Simulation summary

CdAlSiP3 (P21), Ag_Cd center / r2SCAN+rVV10, against HSE06's band edges / Ag acceptor level above the valence band maximum 0.53 eV / depth of the defect's deepest level from the nearer band edge 0.53 eV
wurtzite BeS (P63mc), Ag on Be's site / r2SCAN, against HSE06's band edges / Ag acceptor level above the valence band maximum 1.27 eV / depth of the defect's deepest level from the nearer band edge 1.27 eV